Computed values

rock salt cerium monotelluride(001) slab, 6.2 Å thick film / SevenNet-0 (machine-learned potential) / E_surf: 0.31 J/m^2